Computed values

YRh2PdGa4 (R-3m), (11-20) surface, t_film = 6.3 Å
functional: r2SCAN
density of states within about 0.2 eV of the Fermi level: 0.527 states/eV per atom

TaPd2, (001) film, about 12 Å thick, with Pt for the outermost Pd
functional: TM
density of states within about 0.2 eV of the Fermi level: 0.739 states/eV per atom

ScInSe2 (R3m)
functional: PBEsol
density of states within about 0.2 eV of the Fermi level: 0.079 states/eV per atom

Ni3Sn2 (R-3m), (10-11) surface, 17.6 Å film
functional: r2SCAN+rVV10
density of states within about 0.2 eV of the Fermi level: 0.641 states/eV per atom